First-principles data

Calculations on the reaction Al(CH3)2Cl* → Al(CH3)Cl* + CH3* on Al-terminated Al3Ta(110) precovered with 8.6 Cl per nm² (1.4 nm² cell) with harmonic transition-state theory on r2SCAN+rVV10//rev-vdW-DF2 (remark: the same calculation in rev-vdW-DF2 missed its lab check on clean surfaces' barriers; the layer has a lower arrangement that the search missed; the surface itself rearranges; may include a further rebuilding of the surface; no saddle, and the path may rise further; may be too fast, as any rise to the separated fragments isn't counted) yield a log10 of the unblocked reaction probability per gas-surface encounter at 300 °C (no blocking by the layer) of -12.5.
Calculations on the formation of CH3C(CH2)(CH3)NH2* and H* from (CH3)3CNH2* on the Ru(0001) slab with Cp preadsorbed at a surface density of 1.9 nm⁻² (A = 1.59 nm²) with harmonic transition-state theory on RPBE//rev-vdW-DF2 (remark: any barrier to entering the layer is left out; may be too fast, as any rise to the separated fragments isn't counted) yield a log10 of the unblocked reaction probability per gas-surface encounter at 300 °C (no blocking by the layer) of -14.6.
With harmonic transition-state theory on optB88-vdW//rev-vdW-DF2, we obtain for the elementary step chd* → cyclo[CH2CHCHCHCHCH]* + H* on Mo(110) with coadsorbed Br at 5.3 per nm² (1.12 nm² cell, chd: 1,3-cyclohexadiene) (remark: the same calculation in rev-vdW-DF2 missed its lab check on clean surfaces' barriers; the layer rearranges into a higher form than its reference, and a lower one may exist; any barrier to entering the layer is left out; may be too fast, as any rise to the separated fragments isn't counted) a log10 of the unblocked reaction probability per gas-surface encounter at 300 °C (no blocking by the layer) of 0.0.
With harmonic transition-state theory on optB88-vdW//rev-vdW-DF2, we obtain for the reaction IrCl(CO)3* → Ir(CO)3* + Cl* on Al/Ir-terminated IrAl(110) precovered with 5.9 Cl per nm² (1.02 nm² cell) (remark: the same calculation in rev-vdW-DF2 missed its lab check on clean surfaces' barriers; the layer rearranges into a higher form than its reference, and a lower one may exist; the barrier may be far too high, as the top wasn't joined to the reactant; no saddle, as the path falls straight to the products; may be too fast, as any rise to the separated fragments isn't counted) a log10 of the unblocked reaction probability per gas-surface encounter at 300 °C (no blocking by the layer) of 0.0.
Calculations on the reaction Rh(C2H4)2(acac)* → Rh(C2H4)2* + acac* on Rh(111) precovered with 10.2 Si per nm² (1.57 nm² cell, acac: acetylacetonate) with harmonic transition-state theory on RPBE//rev-vdW-DF2 (remark: the saddle has no imaginary mode on a rigid slab; the surface itself rearranges; may be too fast, as any rise to the separated fragments isn't counted) yield a common logarithm of the reaction probability per molecule striking the surface from the gas at 300 °C of 0.0.
Calculations on the reaction Ir(EtCp)(cod)* → Ir(cod)* + (EtCp)* on Ir(211) precovered with 1.1 (EtCp) per nm² (1.82 nm² cell, cod: 1,5-cyclooctadiene) with harmonic transition-state theory on RPBE//rev-vdW-DF2 (remark: the barrier may be far too high, as the path may not begin at the reactant's lowest pose; the layer rearranges into a higher form than its reference, and a lower one may exist; the search may have missed a lower arrangement of the layer; the path may rise further; any barrier to entering the layer is left out; only an estimate, as no saddle converged; may be too fast, as any rise to the separated fragments isn't counted) yield a log10 of the unblocked reaction probability per gas-surface encounter at 300 °C (no blocking by the layer) of -19.6.
With harmonic transition-state theory on r2SCAN+rVV10//rev-vdW-DF2, we obtain for the formation of AlI2* and I* from AlI3* on the Al/Co-terminated CoAl(110) slab with Cl preadsorbed at an areal density of 6.6 nm⁻² (A = 0.91 nm²) (remark: the same calculation in rev-vdW-DF2 missed its lab check on clean surfaces' barriers; the saddle has no imaginary mode on a rigid slab; the layer rearranges into a higher form than its reference, and a lower one may exist; any barrier to entering the layer is left out; the slab's lower magnetic state isn't used; may be too fast, as any rise to the separated fragments isn't counted) a log10 of the unblocked reaction probability per gas-surface encounter at 300 °C (no blocking by the layer) of -0.1.
With harmonic transition-state theory on optB88-vdW//rev-vdW-DF2, we obtain for the reaction AlCl3* → AlCl2* + Cl* on Al-terminated θ-CuAl2(001) precovered with 2.2 dmap per nm² (1.83 nm² cell, dmap: 1-dimethylamino-2-propoxide) (remark: the same calculation in rev-vdW-DF2 missed its lab check on clean surfaces' barriers; the layer rearranges into a higher form than its reference, and a lower one may exist; may be too fast, as any rise to the separated fragments isn't counted) a log10 of the unblocked reaction probability per gas-surface encounter at 300 °C (no blocking by the layer) of 0.0.